{"formula": "Sc3Y2N5", "sg": "Immm", "xc": "optB88-vdW", "remark": "doubtful: it includes the strain energy of another functional's geometry", "formation energy per atom [eV atom⁻¹]": -2.11}
{"formula": "PtVSi", "sg": "P63/mmc", "case": "(10-10) surface, 14.6 Å film", "xc": "DFT (PBEsol)", "density of electronic states g(E) within roughly 0.2 eV on either side of the Fermi level [states/eV per atom]": 0.932, "largest on-site spin moment [μB]": 0.000}
{"formula": "TlAgTiMg", "sg": "F-43m", "case": "(110) surface, 12.0 Å thick film", "xc": "RPBE", "electron work function [eV]": 3.98}
{"formula": "half-Heusler ZnLiAs", "sg": "F-43m", "xc": "RPBE", "volume per atom [Å³ per atom]": 18.4}